* underdense amorphous InGaZnO4 of density 5.53 g/cm³, Ga atom (bonded to 4 O at 1.81 to 1.86 Å), defect-free, quenched sample 6: LAK on r2SCAN geometries (remark: such values missed their lab check; a learned potential made the glass) C_Q(⁷¹Ga) 7.4 MHz